Simulation summary

1. hydroxylated (-111) face of monoclinic-phase HfO2 bearing 2.3 terminal and 2.3 bridging OH groups per square nanometer, surface Hf atom (bonded to 6 O, and to O of the adsorbate; 1.8 Å below the adsorbate-free surface's top heavy atom) beside the adsorbed product of the step O-MoF5* + H2O → O-MoF4(OH)* + HF (earlier: MoF6 binds at O-H and loses F as HF), adsorption density 0.76 nm⁻²: r2SCAN+rVV10 (remark: the product may have lower forms) shortest Hf–O bond length 2.04 Å, longest Hf–O bond 2.28 Å, surface–adsorbate Hf–O bond length 2.26 Å
2. gaseous WF3, 10 Pa in 100 Pa of N2: unimolecular rate theory on ωB97M(2)//PBE0-D3(BJ) (remark: the same calculation in ωB97M-V missed its lab check on main-group rates; spin-orbit coupling is treated only roughly; a ground state's spin is unsure) log10(k_max / s⁻¹) for total one-step unimolecular decomposition at 100 °C, with k_max an upper bound -57.5, log10(k_max / s⁻¹) for total one-step unimolecular decomposition at 200 °C, with k_max an upper bound -42.6, log10(k_max / s⁻¹) for total one-step unimolecular decomposition at 300 °C, with k_max an upper bound -33.0, log10(k_max / s⁻¹) for total one-step unimolecular decomposition at 400 °C, with k_max an upper bound -26.2